Computed values

With DFT (r2SCAN), we obtain for ThIrSi2 in Cmcm, #63 a volume of 18.8 A^3/atom.

Calculations on UV2O8 in C2/m with r²SCAN+rVV10 (remark: without LO-TO splitting) yield a maximum zone-center phonon frequency (no LO-TO splitting) of 1067 cm⁻¹.

Calculations on Li3In3Mo2O12 in R3, #146 with DFT (r2SCAN) yield a total magnetic moment per atom of 0.00 μ_B/atom.

With DFT (r2SCAN), we obtain for 1T-zirconium disulphide a volume of 24.0 A^3/atom.